First-principles data

[HSE12s] CaLaRu2Sn2 [P4mm], ε_biax = +3% in the (001) plane: computed band gap = 0.00 eV